First-principles data

Compound	Case	Theory	Nearest Ru neighbour distance from the P solute [Å]	Nearest Al neighbour distance from the P solute [Å]	Atoms-in-molecules (AIM) charge of the P solute atom [e]	Voronoi cell volume of the P solute [Å³]
P-for-Ru substitution at the Σ9 (221)[1-10] STGB of CsCl-type RuAl	preferred segregation site, areal solute density 1/0.80 nm⁻²	r2SCAN	2.31	2.37	-0.87	14.4